{"compound": "MoTaO₄", "space_group": "P2/m, #10", "method": "r2SCAN+D3(BJ)", "electron effective mass [m_e]": 0.89}